ordered Cd0.75Zn0.25S in R3m, rhombohedral, V_Cd[0] (site 1 of 3), 32-atom cell / DSH (remark: doubtful) / total spin moment m_s of the cell: 2 Bohr magnetons
Al2O3 in C2/c, monoclinic, (110) face, 9.3 Å film / DFT-HSE06 / valence band maximum below the vacuum level: 8.9 eV
SrPd2Si2 in I4/mmm, tetragonal, (100) face, 4.3 Å film / r2SCAN+SOC / WF: 3.5 eV
LaSbO4 in I41/a, tetragonal, (001) face, 8.7 Å film / DFT-r2SCAN / E_vac − E_CBM: 4.0 eV
Ag3O in P-31m, trigonal, V_O[0], 24-atom cell / DFT-r2SCAN / density of electronic states g(E) within roughly 0.4 eV on either side of the Fermi level: 0.134 states/eV per atom
K2TcF6 in P-3, trigonal, Ba_K, 1 in 6 / MACE-MPA-0 (machine-learned potential) / ΔE_sub: -2.4 eV
Co3Ni2Ag in P-6m2, hexagonal, (11-20) face, 5.1 Å film / PET-OMat-S (machine-learned potential) / surface energy: 1.9 J/m²
PtNi6Zn2 in C2/m, monoclinic / DFT-r2SCAN / separation of the closest pair of atoms: 2.414 Å
Sc4SiSe3 in I4/mmm, tetragonal, (100) face, 5.4 Å film / SevenNet-0 (machine-learned potential) / surface energy: 0.5 J/m²
Fe3Ir in Pmmn, orthorhombic, (100) face, 8.0 Å film / DFT-PBEsol (remark: doubtful) / surface energy: 2.8 J/m²
ordered Ta0.875Nb0.125 in I4/mmm, tetragonal, (100) face, 4.6 Å film / MACE-MPA-0 (machine-learned potential) / surface energy: 2.2 J/m²
Sr5Ga2Bi in Fmmm, orthorhombic, Al_Ga, 1 in 8 / DFT-PBEsol / ΔE_sub: 0.6 eV
Mg6Sb2N in Fm-3m, cubic / DFT-r2SCAN / crystal density: 3.856 g/cm^3 / average nearest-neighbor distance: 2.371 Å / cell length a: 8.857 Å / average distance from Sb to its 12 nearest neighbors: 3.132 Å
Zr2VSi2 in P4/mbm, tetragonal, (100) face, 13.3 Å film / DFT-PBEsol / computed E_gap: 0.0 eV
SnSi3C in R3m, rhombohedral, (11-20) face, 7.4 Å film / DFT-r2SCAN / WF: 4.6 eV
Ti2Rh in I4/mmm, Sr substituting for Rh, 1 in 9 / DFT-r2SCAN / ΔE_sub: 6.3 eV
MgTi2Rh3 in P4/mmm, tetragonal / DFT (LDA) / density of electronic states g(E) within roughly 0.4 eV on either side of the Fermi level: 0.791 states/eV per atom
InCrFBr2 in P4/mmm, tetragonal, V_In[0], 30-atom cell / OFR2 / density of electronic states g(E) within roughly 0.4 eV on either side of the Fermi level: 0.167 states/eV per atom / spin polarization near the Fermi level: 98.94 % / total spin moment m_s of the cell: 23 Bohr magnetons / largest single-site spin moment (m_max): 3.623 Bohr magnetons
Mn4GaC2As in P-6m2, hexagonal / DFT-PBEsol (remark: without LO-TO splitting) / highest phonon wavenumber at q = 0 (without LO–TO splitting): 635 1/cm
AlPSiS in P3m1, sheet, 3 layers / HSE06+D3 / computed smallest valence-to-conduction band gap at the same k-point: 1.267 eV
Y2Te3 in Fddd, (001) surface, 19.3 Å film / DFT-HSE06 / computed smallest valence-to-conduction band gap at the same k-point: 1.544 eV
CaRuGa2 in R-3m, rhombohedral, (11-20) face, 4.2 Å film / DFT-HSE06 / computed E_gap: 0.0 eV
TiIr7 in Fm-3m, cubic, Au_Ir (next to 10 Ir and 2 Ti), 1 in 28 / DFT-r2SCAN / density of electronic states g(E) within roughly 0.4 eV on either side of the Fermi level: 0.700 states/eV per atom
RbICl in P-1, triclinic, Ba_Rb, 1 in 10 / BEEF-vdW / computed ε(lowest unoccupied) − ε(highest occupied): 0.636 eV
Sc2FeRh5B2 in P4/mbm, tetragonal, Co_Rh (14-fold site), 1 in 20 / DFT-PBEsol / cell length a: 9.155 Å / c-axis length: 3.041 Å / ⟨d⟩ from the doped site to its 2 NNs: 2.104 Å / ΔV_atom/V_atom: -0.681 %
TiNbCN in C2/m, (001) surface, 15.5 Å film / DFT-PBEsol / computed E_gap: 0.0 eV
Ba3Sr2Ca in Cmmm, orthorhombic, (100) face, 6.6 Å film / DFT-PBEsol / WF: 2.4 eV
Tl2Se2O5 in P1, triclinic / B3LYP / computed maximum gap around the Fermi energy: 5.016 eV / computed ε(lowest unoccupied) − ε(highest occupied): 5.016 eV
TcCl3 in C2/m, monoclinic / r2SCAN+D3(BJ) / density of electronic states g(E) within roughly 0.2 eV on either side of the Fermi level: 0.830 states/eV per atom
Sc2W2C3 in C2/m, monoclinic / r2SCAN+SOC / density of electronic states g(E) within roughly 0.2 eV on either side of the Fermi level: 0.304 states/eV per atom
Fe3Co4, film with its surfaces parallel to the (001) planes, about 10 Å thick ({100} on the underlying cubic axes), with Pd for the outermost Co / DFT-HSE06 / total magnetic moment per atom: 2.0 μ_B/atom
LuBiO2 in R-3m, rhombohedral, (11-20) face, 6.8 Å film / HSEsol / computed E_gap: 0.3 eV